First-principles data

Formula; Symmetry; Functional; Theoretical band gap [eV]
BaHgIn3; I4mm, no. 107; r2SCAN meta-GGA; 0.00
ordered Mg0.5Zn0.5Se; P3m1, no. 156; HSE06 hybrid DFT; 2.78
KAuPSeS2; C2/m; HSE06 hybrid DFT; 2.21
AuIn3Sn2S8; R3m, no. 160; HSE06 hybrid DFT; 0.10